When Cl on O's site in amorphous In-Ga-Zn oxide (In:Ga:Zn = 2:2:1) (at an O site originally bonded to In at 2.21 Å, In at 2.23 Å, In at 2.29 Å, In at 2.44 Å, Fermi level at the conduction band minimum, against ½Cl2 and ½O2) is calculated with r2SCAN meta-GGA (remark: a learned potential made the glass; not checked against measurements; one site in one model), the formation energy (charge +1) is 0.95 eV. We ran PBE0-D3(BJ)//ωB97X-D3(BJ) on the gas-phase dissociation GaMe2(StBu) → GaMe2 + StBu (remark: not checked against measurements) and found that its bond dissociation energy at 0 K is 3.55 eV. We ran rev-vdW-DF2 on the surface reaction Ta(CH₃O)₃N(ads) → Ta(CH₃O)₃(ads) + N(ads) on ε-TaN(101̄1) with N termination (remark: this method puts whole depositions too far uphill) and found that its reaction energy (each species adsorbed separately) is 0.81 eV. When an O atom (bonded to 1 In, 1 Ga and 1 Zn; 2.93 Å from the defect) at an O vacancy (charge 0; the missing O was bonded to 1 Ga and 2 Zn; nearest metals Zn at 1.5 Å, Ga at 1.7 Å, Zn at 1.9 Å, Zn at 3.2 Å and Zn at 3.5 Å) in non-crystalline InGaZnO₄ formed by cooling at 3 kelvin per picosecond is calculated with LAK on r²SCAN geometries (remark: such values missed their lab check; a learned potential made the glass), the quadrupole coupling C_Q of ¹⁷O is 5.06 MHz. We ran rev-vdW-DF2 on the band of the O-H stretch of hydrogen-bonded OH bonded to two Hf (2 modes per cell) at the reacting site before the step OH* + EtSH → SEt* + H2O on hydroxylated monoclinic HfO2(-111), with 2.3 terminal OH and 2.3 bridging OH per nm² (1.3 nm² cell) (remark: not checked against measurements) and found that its infrared intensity (per cell, field normal to the surface) is 74 km/mol. When Oᵢ in CuAu-ordered GaAlAs₂ (space group P4̄m2, no. 115) (an ordered alloy) is calculated with r2SCAN meta-GGA, the Bader charge of the O atom (defect charge 0) is -1.44 e and the Bader charge of the O atom (defect charge -2) is -1.64 e. When wurtzite GaN with Sr on 4.17% of the cation sites and Sn on 4.17% of the cation sites (stress-free, one quasi-random Ga44Sr2Sn2N48 cell, single domain) is calculated with DFT-LDA (remark: not checked against measurements), the elastic constant C11 is 329 GPa, the elastic constant C12 is 132 GPa, the elastic constant C13 is 103 GPa, the elastic constant C33 is 358 GPa and the elastic constant C44 is 85 GPa. When a single Cu adatom on two layers of pseudomorphic Pd on Mo(110) is calculated with r²SCAN+rVV10 (remark: not checked against measurements; the adatom is partly embedded, or the surface buckles under it; probably depends on the cell's size; the added element's arrangement is assumed), the hopping diffusion barrier in the easiest direction is 0.488 eV and the barrier for exchange with a surface atom is 0.815 eV.